- Co3Pd (space group P-6m2): DFT (PBEsol) unit-cell parameter a 2.569 Å, lattice parameter c 8.146 Å, crystal density 10.10 g/cm^3, nearest-neighbor distance averaged over all atoms 2.456 Å, mean nearest-neighbour (NN) distance of palladium for a coordination number of 12 2.595 Å
- ordered In0.2Ga0.8P0.5Sb0.5 (space group #8): DFT (r2SCAN) unit-cell parameter a 34.11 Å, b-axis length 4.162 Å, lattice parameter c 7.215 Å